## SnSi5 [P3m1, trigonal], at the lattice parameters of GeSi5
r2SCAN results
average nearest-neighbor distance: 2.323 Å
mean bond length between the Sn site and its 4 nearest neighbours: 2.465 Å

## NiCoGeSi [Pmc21, orthorhombic], shear strain of +5.4% between the [001] and [100] directions
LDA results
average nearest-neighbor distance: 2.253 Å
d_min(Ni–first shell): 2.291 Å
distance from Ni to its farthest first-shell neighbor: 2.745 Å

## Cu5Pt [C2/m, monoclinic], +1% strain along [001], no Poisson relaxation
r2SCAN results
average nearest-neighbor distance: 2.529 Å
d_min(Pt–first shell): 2.606 Å
distance from Pt to its farthest first-shell neighbor: 2.692 Å

## ordered W0.5Mo0.5N [P-6m2, hexagonal], shear strain of +1.8% between the [11-20] and [0001] directions
PBE results
average nearest-neighbor distance: 2.162 Å
d_min(W–first shell): 2.159 Å
distance from W to its farthest first-shell neighbor: 2.217 Å

## ordered Cd0.5Hg0.5S [P-4m2, tetragonal], shear strain of +6.75% between the [110] and [001] directions
PBEsol results
average nearest-neighbor distance: 2.528 Å
d_min(Cd–first shell): 2.523 Å
distance from Cd to its farthest first-shell neighbor: 2.538 Å

## cubic CaRuO3 [Pm-3m], on the lattice of SrRuO3
PBE results
average nearest-neighbor distance: 2.146 Å
mean bond length between the Ca site and its 12 nearest neighbours: 2.803 Å

## ordered Sn0.5Si0.5O2 [Cmmm, orthorhombic], (001)-plane biaxial strain: +2.4%, cell clamped out of plane
PBEsol results
average nearest-neighbor distance: 1.875 Å
d_min(O–first shell): 1.821 Å
distance from O to its farthest first-shell neighbor: 2.316 Å

## In2NAs [Pmn21, orthorhombic], (001)-plane biaxial strain: +3.6%, cell clamped out of plane
PBE results
average nearest-neighbor distance: 2.351 Å
d_min(In–first shell): 2.232 Å
distance from In to its farthest first-shell neighbor: 2.357 Å